Computed values

* K2AgCuTe2 [P-6m2]: HSE calculated E_gap 1.36 eV
* InCdBiCl6 [P312]: EV93 calculated E_gap 3.23 eV
* BaZrP2 [R-3m]: GGA-PBEsol calculated E_gap 0.00 eV
* VIrRh2 [P4/mmm]: WC calculated E_gap 0.00 eV